DFT results

Crystal  Symmetry  Case  Theory  Remark  Calculated electronic band gap [eV]
AsSb₅  Cm, no. 8  -0.8% biaxial strain in the (001) plane  rev-vdW-DF2  -  0.00
CGeSiSn  I2₁2₁2₁, no. 24  +2% uniaxial strain along [010]  r²SCAN  -  0.65
Co₃MoSi₄  R3, no. 146  -  HSE06  -  0.00
MoNbW₅  Fmm2, no. 42  +0.75% biaxial strain in the (001) plane  HSE03  -  0.00
Be₄CdS₃Te₂  Imm2, no. 44  +3.38% shear strain between [001] and [100]  M06-SX  -  1.66
Al₄NP₂Sb  Amm2, no. 38  +4.5% shear strain between [010] and [001]  HSE06  -  0.00
CrHfN₃Nb  C2, no. 5  -  GGA-PBEsol  -  0.00
AlGaIn₂P₃Sb  Pm, no. 6  +1.6% biaxial strain in the (001) plane  WC  -  0.40
C₇H₁₂Cl₆N₆O₆  C2, no. 5  at 1 GPa  r2SCAN+D3(BJ)  -  4.31
CO₂-III  Cmce, no. 64  -  DD-RSH-CAM  -  12.43
Ba2GeO2S2  P21/m  -  HSE06  -  4.02
C₂Fe₂Y  I4/mmm, no. 139  -  PBEsol+SOC  -  0.00
K₄NiPdTe₄  C2/m, no. 12  -  evGW0@PBEsol  -  1.01
GaSe₄Sr₂  P2₁/c, no. 14  -  DD-r2SCANH  -  1.91
Fe₇Si  I4/mmm, no. 139  -  r²SCAN  -  0.00
rhombohedral AlBiO₃  R3c, no. 161  -1% biaxial strain in the (10-10) plane  GW (G0W0 from HSE06)  doubtful: the step to a band edge, which was taken from another method's bands, may not hold here  4.24
PdPbF6  R-3m  -  r²SCAN  -  1.75
GeHf₂Pt  P2₁/m, no. 11  +1% biaxial strain in the (001) plane  HSE06  -  0.00
Ti5In2  C2/m  -  rMS-RPBEl  -  0.00
ClFNa  I4/mmm, no. 139  +1.6% biaxial strain in the (110) plane  mBEEF  -  2.65
Lu₆N₂O₃  C2/m, no. 12  +1.5% biaxial strain in the (100) plane, other dimensions held  HSE06  -  0.00
C₁₂H₈O₄S₄  C222₁, no. 20  +1.2% biaxial strain in the (001) plane  r2SCAN+D3(BJ)  -  1.65
X2-O₅Sc₂Si  -  -  HSE06  -  6.40
TiFe2Al  P4/mmm  -0.75% biaxial strain in the (100) plane  HSE06  -  0.00
Mo₂Se₈SnZr  P2/m, no. 10  -  HSE06  -  0.00
Fe₂MnNi₂Pd  Pmmm, no. 47  at 3 GPa  PBEsol+DMFT  -  0.00
AgAl₄NiRu₂  P4mm, no. 99  -  HISS+SOC  -  0.00
NiSi₃V  Cmmm, no. 65  -  HSE06  -  0.00
orthorhombic SnTi₃  -  at 12 GPa  LDA  -  0.00
BiS₄Ta  C2/m, no. 12  -  HSE06+D3(BJ)  -  0.00
Al₂InN₄Y  P3m1, no. 156  -3% biaxial strain in the (0001) plane  HSE06  -  2.38
Pt₈Ti  I4/mmm, no. 139  -1% uniaxial strain along [001]  r²SCAN  -  0.00